crystal, space group, functional, electronic density of states near the Fermi level (within about 0.2 eV) [states/eV per atom], average v_F [10⁵ m/s]
TiZrIn, #107, r2SCAN+SOC, 0.613, 3.496